| crystal | symmetry | functional | remark | result | experiment |
|---|---|---|---|---|---|
| CoPa2O6 | I41/acd | r2SCAN+U | - | atomic volume 12.4 Å3/atom | - |
| Mn2O3 (manganese oxide) | No. 15 | r2SCAN+rVV10 | - | formation enthalpy -2.09 eV/atom | Mn2O3 (phase not stated): formation enthalpy -959 kJ/mol (298 K) |
| Tl2MoSiF6 | Fm-3m | HSE | - | calculated smallest direct band-gap energy Eg,dir 1.25 eV; ρ_calc 5.67 g/cm³ | - |
| Tl2Ag2ZrS4 (thallium silver zirconium sulfide) | No. 21 | r2SCAN+rVV10 | - | atomic volume 25.6 Å3/atom | - |
| CsLiCrO4 | I-4 | r²SCAN | - | atomic volume 18.4 Å3/atom | - |
| PaCl3F2 | No. 12 | HSE | - | calculated smallest direct band-gap energy Eg,dir 4.15 eV | - |
| TbCo4B4 (terbium cobalt boride) | No. 137 | GGA-PBE | 4f moments left out | total magnetic moment per atom 0.00 Bohr magnetons per atom | - |
| LiTaN2 | I41/amd | r²SCAN | - | ρ_calc 8.92 g/cm³; E_compound − E_competing phases -92 meV atom⁻¹; cohesive energy 6.05 eV/atom | - |